{"compound": "TiAlO3", "space_group": "Pnma", "system": "+4.5% biaxial strain in the (001) plane", "method": "HSE06", "net magnetic moment [μB/atom]": 0.20}
{"compound": "Mn2N", "space_group": "Pbcn", "system": "spins ferromagnetic", "method": "LDA", "net magnetic moment [μB/atom]": 1.03}